Compound & Space group & Method & Result \\
\hline
NaAgF$_{4}$ & I4/mcm & an optimally tuned hybrid (PBE-based, with a spin-orbit correction) & calculated lowest direct band gap minus fundamental band gap from the optimally tuned hybrid 0.11 eV \\
ordered ZnSiAs$_{1.5}$P$_{0.5}$ & C2 & an optimally tuned hybrid (PBE-based, with a spin-orbit correction) & calculated lowest direct band gap minus fundamental band gap from the optimally tuned hybrid 0.00 eV \\
PdSeS & P2$_{1}$2$_{1}$2$_{1}$ & an optimally tuned hybrid (PBE-based, with a spin-orbit correction) & calculated lowest direct band gap minus fundamental band gap from the optimally tuned hybrid 0.73 eV \\
CaSc$_{2}$O$_{4}$ & Pnma & an optimally tuned hybrid (PBE-based) & calculated lowest direct band gap minus fundamental band gap from the optimally tuned hybrid 0.00 eV; tuned fraction of short-range exact exchange 27.3 %; Wannier spread Ω of the orbital used for tuning 1.10 Å² \\
CsY$_{2}$CuSe$_{4}$ & Cmcm & an optimally tuned hybrid (PBE-based, with a spin-orbit correction) & calculated lowest direct band gap minus fundamental band gap from the optimally tuned hybrid 0.19 eV \\
CsLuCdTe$_{3}$ & Cmcm & an optimally tuned hybrid (PBE-based, with a spin-orbit correction) & calculated lowest direct band gap minus fundamental band gap from the optimally tuned hybrid 0.06 eV \\
AlTa3O9 & P-6c2 & an optimally tuned hybrid (PBE-based, with a spin-orbit correction) & calculated lowest direct band gap minus fundamental band gap from the optimally tuned hybrid 0.19 eV \\
O3-NaScO2 & R-3m & an optimally tuned hybrid (PBE-based) & calculated lowest direct band gap minus fundamental band gap from the optimally tuned hybrid 0.73 eV; tuned fraction of short-range exact exchange 27.7 %; Wannier spread Ω of the orbital used for tuning 1.08 Å² \\